First-principles data

the reaction Ir(CH2CHCHCH2)Cp(g) + 15/2 chd(g) → Ir(s) + 17/2 C6H6(g) + 4 H2(g) + 3 CH4(g) (chd: 1,3-cyclohexadiene) was studied in ωB97M-V with measured sublimation enthalpies (remark: this method missed its lab check), where its heat of reaction at 298 K (ΔH) equals -6.19 eV.
Within r2SCAN-D4//ωB97X-D3(BJ), gaseous AsMe2 (name: dimethylarsenic) is found to have an adiabatic ionization potential of 7.95 eV.
gaseous PdF2 (name: palladium difluoride) was studied in PBE0-D3(BJ)//ωB97X-D3(BJ) (remark: not checked against measurements), where its vertical electron detachment energy of the anion equals 3.74 eV.
Within CCSD(T)//ωB97X-D3(BJ), F⁻ formation from gaseous PbOF by electron-induced ion-pair dissociation, leaving PbO⁺ (remark: not checked against measurements) is found to have a minimum energy thermochemically required for the reaction at 0 K of 8.60 eV.
the splitting of GeH2(SiH3)-SiH3 (model cluster for SiGe) at its Ge–Si bond by the OH⁻ anion together with the N(CH3)4⁺ cation in aqueous medium (adduct-free direct pathway, 1 M etchant as a preformed complex, 3 added explicit waters) was studied in PBE0-D3(BJ)/SMD//B3LYP-D4 (remark: this method missed its lab check; the change with temperature is unreliable; ωB97M-V's barriers for Ge and SiGe are far above those from measured etch rates), where its log10 of the per-bond transition state theory rate in s⁻¹ at 80 °C with 1 M preformed etchant complex equals -5.1.
the gas-phase DEA channel BF3(OH2) + e⁻ → BF2(OH2)⁻ (as loosely bound fragments) + F was studied in CCSD(T)//ωB97X-D3(BJ) (remark: not checked against measurements), where its minimum energy thermochemically required for the reaction at 0 K equals 5.84 eV.
Within transition-state theory on r2SCAN+rVV10, the reaction SiMe3(NMe2) → C5H14NSi* + H* (by C-H scission; SiMe3(NMe2) = (dimethylamino)trimethylsilane) on clean Ru(10-10) surface (0.92 nm² surface unit cell, gas-phase pressure of 10 Pa) (remark: this method missed its lab check on sticking probabilities; r2SCAN+rVV10's magnetism here may be an artefact) is found to have an Arrhenius activation energy for reaction from the adsorbed state (250 °C) of 0.29 eV, a log10 of the prefactor of the reaction from the adsorbed state in s⁻¹ at 250 °C of 12.7, a log10(k/s⁻¹) from the adsorbed state at 250 °C of 9.9, a log10 of the backward rate constant (s⁻¹) at 250 °C of 4.3 and a log10 of the reaction probability at 250 °C of 0.0.
Sn on Si's site next to interstitial F in alpha-quartz SiO2 (space group P3221) (charge 0, spin 1/2, about C1 symmetry, nucleus: F with 1 Sn at 2.02 Å and 1 O at 2.06 Å, part of the defect, 2.06 Å from the atom with the most spin) was studied in PBEsol on HSE06 geometries (remark: HSE06, which gave the structure, may spread the hole too far), where its Voronoi spin population of the atom equals 0.294 electrons.
Within r2SCAN ΔSCF on HSE06 geometries, an O atom (bonded to 2 Si at 1.64 to 1.65 Å with an angle of 142°; 0.4 Å into the Si0.5Ge0.5 from the interface) in a stack of SiO2 on Si0.5Ge0.5(001) strained to Si (remark: atoms' shifts narrowly missed their lab check; one small model of the interface; the alloy is an ordered stand-in; includes this model's interface dipole) is found to have an O 1s binding energy shift relative to the average inside the amorphous SiO2 of -1.37 eV.
Within LAK on r2SCAN geometries, an O atom (bonded to 2 In, 1 Ga and 1 Zn; 3.94 Å from the defect) at an O vacancy holding one H (charge -1; as H on metal; the missing O was bonded to 2 In and 1 Zn; nearest metals In at 2.0 Å, In at 2.1 Å, Zn at 2.7 Å, Zn at 3.5 Å and In at 3.6 Å) in low-density amorphous structure of InGaZnO4 at 5.53 grams per cubic centimetre (remark: such values missed their lab check; a learned potential made the glass; it may ionize in a larger cell; metals trap two of the electrons, and in HSE06 such forms are almost never as stable as charge +1; the sign means little, as η is near 1) is found to have an oxygen-17 quadrupolar coupling C_Q of 2.68 MHz.
the reaction Co(tmeda)* → Co* + tmeda* on Al/Co-terminated CoAl(110) (tmeda: tetramethylethylenediamine) was studied in RPBE//rev-vdW-DF2 (remark: this method puts whole depositions too far uphill; may include the slab's own magnetism; the program warned about an electronic state), where its surface reaction energy ΔE, each adsorbate in its own cell equals 1.17 eV.
interstitial H near the interface of Si4O5N2 on Si(001) (0.1 Å into the Si from interface 1, bonded to 1 N at charge +1, bonded to 1 Si at charge -1, Fermi level at the VBM of Si, against H2 molecules) was studied in r2SCAN (remark: one site in one model; not checked against measurements), where its formation energy of the +1 charge state equals 0.05 eV, its formation energy of the 0 charge state equals 1.23 eV and its formation energy of the -1 charge state equals 1.59 eV.
Within scalar-relativistic r2SCAN, an isolated pair of neutral He and Li atoms (lowest electronic state found, spin-unrestricted) is found to have a net unpaired electron count at an internuclear distance of 0.25 Å of 1, a net unpaired electron count at an internuclear distance of 0.3 Å of 1, a net unpaired electron count at an internuclear distance of 0.35 Å of 1, a net unpaired electron count at an internuclear distance of 0.4 Å of 1, a net unpaired electron count at an internuclear distance of 0.45 Å of 1 and a net unpaired electron count at an internuclear distance of 0.5 Å of 1.
W5/Ag(111) (unreacted with the surface) was studied in RPBE (remark: the same calculation in r2SCAN+rVV10 missed its lab check; rests on an intact structure that is metastable against reacting with the surface), where its energy of the heaped or upright form less the flat-lying form equals -1.72 eV.
Within PBEsol + Landauer transport, C at the asymmetric 61.9° grain boundary (1 -5 5)/(-7 -1 1) (Σ17) in bcc Mo (lowest-energy configuration from the search, coverage 1.41 nm⁻²) (remark: the same calculation in r2SCAN missed its lab check on pure metals' clean boundaries) is found to have a change in specific resistance relative to the clean grain boundary of 0.112 fΩ m², a specific resistance (resistance × area) of 1.01 fΩ m², a mean electron reflection probability for incidence from the (1 -5 5) grain of 54.6 %, a mean electron reflection probability for incidence from the (-7 -1 1) grain of 56.8 % and a Landauer G/A of 0.5510 ×10¹⁵ S/m².
Hf(NH3)F4* on Hf/N-terminated HfN(100) was studied in optB88-vdW//rev-vdW-DF2 (remark: the same calculation in rev-vdW-DF2 missed its lab check; the program warned about an electronic state), where its ΔEf [Hf(s), HF(g), NH3(g), H2(g) reference] equals -11.38 eV.